Calculations on the reaction Si-O + H2O → Si-OH + H-O of one molecule with one Si-O bond in amorphous phase of TiSi$_{2}$O$_{6}$ (at one 1.64 Å bond picked for a low product, with the attacked Si bonded to 4 O, and the leaving O to 1 Si and 1 Ti at an angle of 140° to the bond, with the molecule beside it, before it reacts) with r²SCAN+rVV10 (remark: a learned potential made the glass; other bonds change too) yield a Si–O distance (attacked atom to leaving atom) of 1.65 Å, a distance of the molecule's oxygen atom from the attacked silicon atom of 4.93 Å, a distance between the O of the molecule and the transferred H of 0.99 Å and a separation between the departing oxygen and the hydrogen being transferred of 4.83 Å.